Simulation summary

With r2SCAN, we obtain for the 10 O atoms (those within 4 Å of the defect) at an O vacancy (charge +2; the missing O was bonded to 3 In and 1 Ga; nearest metals In at 1.7 Å, Ga at 2.5 Å, In at 2.5 Å, In at 2.6 Å and Zn at 3.0 Å) in amorphous InGaZnO4 of low density (5.53 g/cm³) (remark: not checked against measurements; a learned potential made the glass; includes a lasting rearrangement of the glass; without the cell's charged background, about 0.2 eV higher per unit of positive charge) a mean O 1s binding energy shift in the initial-state approximation, relative to the same atoms without the defect of 0.10 eV.